formula	symmetry	system	method	remark	result
Pt8PdAl2	C2/m	(001) surface, 5.9 Å film	PET-OMat-S (machine-learned potential)	-	surface energy per unit area 1.74 J/m2
Sc₄AsTe₂Se₂	C2/m, No. 12	-	HISS	-	mean atomic volume 24.4 Å³/atom
SbNO	Cc, No. 9	-	DFT-PBEsol	-	electron band mass 0.47 mₑ
CaPtGa₆	P4/mmm, No. 123	Pd_Pt, site fraction 1/4	HISS	-	D(E) averaged from about 0.4 eV below to about 0.4 eV above E_F 0.231 states/eV per atom
ordered MgIn₀.₈Al₀.₂ (110) surface	P4/mmm, No. 123	9.0 Å thick film	DFT-r2SCAN	-	surface energy per unit area 0.67 J/m2
KTeOF3	P21	Sb substituting for Te, 1 in 4	DFT-PBEsol	-	length of lattice vector a 6.007 Å; b-axis lattice constant 4.802 Å; lattice parameter c 7.776 Å; average distance from the impurity site to the 4 nearest atoms 1.981 Å; per-atom volume change ΔV/V_0 0.302 %
Sr2ZnNBi	P21/m	(010) surface, 8.4 Å film	DFT-PBEsol	-	EA 2.93 eV
YNi₂SiP (100) surface	I4mm, No. 107	7.7 Å thick film	WC	-	workfunction 4.15 eV
BaCoTaO₅	C2/c, No. 15	-	N12	-	D(E) averaged from about 0.4 eV below to about 0.4 eV above E_F 0.333 states/eV per atom; spin polarization near the Fermi level -89.58 %; maximum site-projected spin moment 2.687 μ_B
B19′ TiPd (010) surface	-	6.8 Å thick film	MS-PBEl	doubtful: it includes the strain energy of another functional's geometry	surface energy per unit area 1.94 J/m2
delafossite ScCuO₂	R3̄m, No. 166	Sn_Sc, site fraction 1/13	DFT-PBEsol	-	net spin magnetization integrated over the cell 1 μ_B; maximum site-projected spin moment 0.192 μ_B
Mn₃Co (110) surface	Fm3̄m, No. 225	6.0 Å thick film	DFT-PBEsol	doubtful	workfunction 4.91 eV
α-CsPbBr₃	-	-	DFT-PBEsol	-	calculated band-gap energy 1.43 eV
CuAu-type CuInS₂	-	Ni_In, site fraction 1/8	PBEsol+U	-	net spin magnetization integrated over the cell 3.002 μ_B; maximum site-projected spin moment 1.466 μ_B
PdAuSnBi	P3m1	(11-20) surface, 4.3 Å film	SCAN+rVV10	-	workfunction 4.17 eV
ZrSn₃O₈	I4̄2m, No. 121	-	DFT-r2SCAN	doubtful: the cell and its end members may not have kept one structure	mixing enthalpy with respect to P42/nmc ZrO₂ and P42/nmc SnO₂ -6.730 meV per atom